r2SCAN predicts that orthorhombic Ca$_2$NiRhSb$_2$ [Ibam] has a mean Bader charge (Ca) of 1.36 e, a mean Bader charge (Ni) of -0.25 e, a mean Bader charge (Rh) of -0.75 e and a mean Bader charge (Sb) of -0.86 e.
r2SCAN gives orthorhombic Np$_3$(SH)S$_5$ [Cmc2$_1$] a mean Bader charge (Np) of 2.01 e, a mean Bader charge (H) of 0.08 e and a mean Bader charge (S) of -1.02 e.